1. orthorhombic Zr2MgAl (Cmmm): r²SCAN ΔEf -0.21 eV per atom
2. WPd3 (P63/mmc): PBEsol+DMFT largest paramagnetic-state d-shell local moment at long times 0.002 μB, largest equal-time local magnetic moment of any d shell 0.794 μB, effective mass enhancement 1.018
3. HfTi2VN4 (P3m1): MACE-MPA-0 (machine-learned potential) bulk elastic modulus 256 GPa
4. hexagonal VCrIr3Ni3 (P-6m2): MACE-MPA-0 (machine-learned potential) elastic stiffness coefficient c44 97.98 GPa, ν (Hill average) 0.305, longitudinal wave speed cL in a polycrystal 5.607 km/s, aggregate shear-wave velocity VS 2.971 km/s, ΘD (elastic) 423.7 K